First-principles data

r2SCAN meta-GGA predicts that Al2O3 (R-3c) (corundum-type structure, in shear on (0001) along [2-1-10], other stresses relaxed) has a min. phonon freq. (17.5% shear strain, small-supercell q-points, excl. Γ acoustic modes, imaginary if < 0) of 3.98 THz.
r2SCAN meta-GGA predicts that WSi2 (I4/mmm) (C11b structure, in tension along [110], other stresses relaxed) has a min. phonon freq. (10% tensile strain, small-supercell q-points, excl. Γ acoustic modes, imaginary if < 0) of 2.11 THz.
r2SCAN meta-GGA predicts that silicon carbide (F-43m, #216) (shear plane (111), shear direction [1-10], remaining stresses zero) has a min. phonon freq. (31.5% shear strain, small-supercell q-points, excl. Γ acoustic modes, imaginary if < 0) of 7.19 THz.
r2SCAN meta-GGA predicts that iridium (Fm-3m, #225) (shear plane (110), shear direction [1-10], remaining stresses zero) has a min. phonon freq. (7% shear strain, small-supercell q-points, excl. Γ acoustic modes, imaginary if < 0) of 2.47 THz and a min. phonon freq. (10.5% shear strain, small-supercell q-points, excl. Γ acoustic modes, imaginary if < 0) of 1.87 THz.
r2SCAN meta-GGA predicts that tungsten (Im-3m, #229) (under equibiaxial tensile strain in the (100) plane, relaxed along the normal) has a lowest phonon frequency at 8% biaxial strain (small-supercell wavevectors, translational modes excluded, negative if imaginary) of 2.41 THz.
r2SCAN meta-GGA predicts that lithium niobate (R3c, #161) (LiNbO3-type crystal, 1D strain normal to (0001), transverse cell dimensions held constant) (remark: past the first instability in r2SCAN) has a min. phonon freq. (12% tensile strain, small-supercell q-points, excl. Γ acoustic modes, imaginary if < 0) of 2.50 THz and a min. phonon freq. (15% tensile strain, small-supercell q-points, excl. Γ acoustic modes, imaginary if < 0) of 1.71 THz.
r2SCAN meta-GGA gives gallium nitride (P63mc, #186) (hexagonal wurtzite, shear plane (10-11), shear direction [-12-10], cell otherwise free to deform) a min. phonon freq. (28% shear strain, small-supercell q-points, excl. Γ acoustic modes, imaginary if < 0) of 2.85 THz.
r2SCAN meta-GGA gives Si3N4 (P63/m) (β-Si3N4-type structure, in hydrostatic tension) a minimum phonon frequency over q-points commensurate with a small supercell at an average linear strain of 12% (excluding acoustic modes at Γ, imaginary given as negative) of 5.30 THz.